## InGaZnO4 in the amorphous phase, O atom (bonded to 1 In and 2 Ga; 2.85 Å from the defect) at an O vacancy (charge 0; the missing O was bonded to 1 In, 2 Ga and 1 Zn; nearest metals In at 1.6 Å, Zn at 2.0 Å, Ga at 2.3 Å, Ga at 2.5 Å and Ga at 2.8 Å)
r2SCAN meta-GGA results
remark: such values missed their lab check; a learned potential made the glass
oxygen-17 quadrupolar coupling C_Q: 5.65 MHz
electric field gradient asymmetry parameter: 0.11